{"formula": "methylated amorphous SiO2 (a model of SiOCH), with 2.8 Si-CH3 and 1.4 OH per nm²", "case": "reaction O-H* + Si2Cl6 → O-Si(SiCl3)Cl2* + HCl, 1.45 nm² cell", "xc": "optB88-vdW//r2SCAN+rVV10", "remark": "r2SCAN+rVV10 missed its lab check on barriers; one patch of a glass that a learned potential made; the slab may have a lower form", "activation barrier (from the adsorbed state) [eV]": 0.89, "transition-state energy (relative to the separated reactants) [eV]": 0.15}
{"formula": "gas-phase dissociative electron attachment e⁻ + BH3(NCMe) → BH2(NCMe) + H⁻", "case": "NCMe: acetonitrile", "xc": "B2GP-PLYP-D3(BJ)//ωB97X-D3(BJ)", "remark": "not checked against measurements", "thermochemical threshold energy at 0 K [eV]": 2.66}
{"formula": "Cl loss from SiCl2OH* to give SiClOH* and Cl* on the Si-terminated (10-11) facet of hexagonal-phase MoSi2", "xc": "harmonic transition-state theory on RPBE//rev-vdW-DF2", "log10 of the forward rate constant in s⁻¹ (200 °C)": 8.2, "log10 of the forward rate constant in s⁻¹ (300 °C)": 9.0, "log10 of the forward rate constant in s⁻¹ (400 °C)": 9.6, "log10 of the backward rate constant in s⁻¹ (300 °C, per site at unit coverages)": 7.5}
{"formula": "a-HfO2/a-SiO2 between TiN(001) electrodes with 1.7 extra O atoms per nm²", "case": "O atom (bonded to 2 Hf at 2.09 to 2.31 Å, 1 Ti at 2.19 Å and 1 La at 2.34 Å; bonded to the added La; 2.1 Å into the amorphous HfO2 from the electrode's outer plane) at La on Hf's site (2.9 Å into the amorphous HfO2 from the electrode's outer plane) in a stack", "xc": "PBEsol ΔSCF on r2SCAN geometries", "remark": "atoms' shifts narrowly missed their lab check; one small model of the interface; includes a wider rearrangement of the stack; the shift's zero is unsure by a few tenths of an eV", "core-level O 1s binding-energy shift (relative to the mean line 3 to 5.5 Å from the metal in the amorphous HfO2 without the defect) [eV]": -0.68, "initial-state part of the O 1s shift (relative to the mean line 3 to 5.5 Å from the metal in the amorphous HfO2 without the defect) [eV]": -0.30, "final-state (screening) part of the O 1s shift (relative to the mean line 3 to 5.5 Å from the metal in the amorphous HfO2 without the defect) [eV]": -0.38}